Computed values

| compound | space group | system | theory | result | measured |
|---|---|---|---|---|---|
| wurtzite gallium(III) nitride | P63mc | temperature: 300 | r²SCAN | κ_L along the highest-κ direction at 300 K (r2SCAN, BTE) 232.55 W/m·K; mean κ_lat at 300 K with no phonon–isotope scattering (r2SCAN phonon BTE) 314.80 W/m·K; relative weight of four-phonon processes in the scattering of heat-conducting phonons at 300 K (r2SCAN Boltzmann transport) 5.8 %; phonon mean free path at 50% cumulative lattice thermal conductivity at 300 K (BTE, r2SCAN) 356.6 nm; lattice thermal conductivity κ_a at 300 K from r2SCAN BTE calculations 229.54 W/m·K; κ_lat,b (300 K, BTE, r2SCAN) 229.54 W/m·K | thermal conductivity = 2 W/(cm K) (single crystal, 1e+18 carriers per cm³, in the basal plane, 298 K, n-type, laser flash) |
| orthorhombic SrBe(CN2)2 | Pnma | - | r2SCAN+rVV10 | net spin moment 0.00 μ_B/atom | - |